Simulation summary

Task: estimate the DFT-r2SCAN result for cubic tin carbide (SnC7) (P-43m, #215).
Answer: electron effective mass 0.46 m_e